Simulation summary

Q: What does r2SCAN with spin-orbit coupling give for orthorhombic CsPbBr3 (space group Cmcm)?
A: The electronic band gap Eg at the r²SCAN+SOC level is 2.27 eV.